Computed values

RbLiCd3O4 in Cm; PBEsol; mean electron effective mass: 0.21 m_e
AlIn₅Sb₆ in Pmm2, No. 25; r2SCAN; mean electron effective mass: 0.02 m_e
BiBeNa in P6₃/mmc, No. 194; r2SCAN (remark: doubtful: two programs disagree under PBEsol); mean electron effective mass: 0.44 m_e
ordered SrMo₀.₅W₀.₅O₄ in I-4, No. 82; PBEsol (remark: doubtful); mean electron effective mass: 3.38 m_e
BeZn5S4Se2 in P3m1; PBEsol; mean electron effective mass: 0.17 m_e
Mg2BN2I in C2/c; r2SCAN; mean electron effective mass: 0.31 m_e
TiCrSi3C5 in P3m1; HSE06; mean electron effective mass: 0.85 m_e
Al3BP3N in Pmm2; HSE06; mean electron effective mass: 0.61 m_e
MgKRbGeO₄ in I-4, No. 82; PBEsol; mean electron effective mass: 0.39 m_e
MgGe₄O₉ in C2, No. 5; r2SCAN; mean electron effective mass: 0.33 m_e
InCuSiTe₄ in I-4, No. 82; HSE06 (remark: doubtful); mean electron effective mass: 0.25 m_e
LiNa₂P in P6₃/mmc, No. 194; LDA (VWN); mean electron effective mass: 0.14 m_e
Al₆GaAs₇ in R3m, No. 160; vdW-DF3-opt2; mean electron effective mass: 0.10 m_e
AlRbSi in P-6m2, No. 187; r2SCAN; mean electron effective mass: 0.30 m_e
ordered Sc₀.₅In₀.₅N in R3m, No. 160; TM; mean electron effective mass: 0.18 m_e
caesium arsenate in P6₃, No. 173; PBEsol; mean electron effective mass: 0.57 m_e
TlCdSbCl6 in P312; r2SCAN; mean electron effective mass: 1.20 m_e
ordered PbS₀.₈Te₀.₂ in C2/m, No. 12; r2SCAN (remark: doubtful); mean electron effective mass: 0.17 m_e
Li₆PN in P-3m1, No. 164, m/n superlattice, m = 2, n = 2; PBEsol; mean electron effective mass: 0.30 m_e
Sc₂AsPO₆ in R3m, No. 160; r2SCAN (remark: doubtful); mean electron effective mass: 2.91 m_e
CuZnAlSe3 in Cm; LDA; mean electron effective mass: 0.10 m_e
AlLiC in F-43m, No. 216; PBEsol; mean electron effective mass: 0.26 m_e
BaCaPd2O6 in Amm2; r²SCAN+D3(BJ) (remark: doubtful); mean electron effective mass: 1.23 m_e
MnVK₂F₆ in Fm-3m, No. 225; r2SCAN; mean electron effective mass: 0.54 m_e